DFT results

Formula	Space group	Method	Incompressibility [GPa]
NaBVO4	I-4, #82	HISS	80
PtAl4Sn	P4/mmm	HSE12s	93
MoNiCu intermetallic	P-6m2, #187	SevenNet-0 (machine-learned potential)	209
Cu2CdGeS4	I-42m, #121	DFT (r2SCAN)	77
Ta2NbCN2	Imm2, #44	DFT (PBEsol)	304
GaAl5N5As	Cm, #8	PET-OMAD-S (machine-learned potential)	155
Eu4O4SeS	C2/m, #12	SevenNet-l3i5 (machine-learned potential)	70
ZrMoSi (zirconium molybdenum silicide)	Fmmm, #69	PET-OMAD-S (machine-learned potential)	166